Mg₂TiSnO₆ (R3)
functional: GGA-PBE
minimum optical phonon frequency ω_min at the Γ point (imaginary modes negative): 170.4 cm-1

TiVMnFe (P4mm)
functional: WC
average Fermi velocity: 3.597 10⁵ m/s

distrontium nitride (Sr₂N) (R-3m)
functional: r2SCAN+rVV10
D(E) averaged from about 0.2 eV below to about 0.2 eV above EF: 0.294 states/eV per atom
average Fermi velocity: 5.070 10⁵ m/s

In2GaP3 (Imm2), +3.38% shear strain between [010] and [100]
functional: GW (G0W0 from PBE)
theoretical Eg: 1.5 eV

NiHgF₃ (Pm-3m)
functional: DFT-LDA
theoretical Eg: 0.0 eV

smithsonite (ZnCO3) (R-3c)
functional: PBE0@PBE
theoretical Eg^dir: 7.373 eV

ordered Sn₀.₅Si₀.₅C (P3m1), (0001) in-plane biaxial strain of -2.25%
functional: DFT-LDA
minimum optical phonon frequency ω_min at the Γ point (imaginary modes negative): 179.4 cm-1

SnZnSSe (Pmc2₁)
functional: r2SCAN+rVV10
V/N: 27 Å3/atom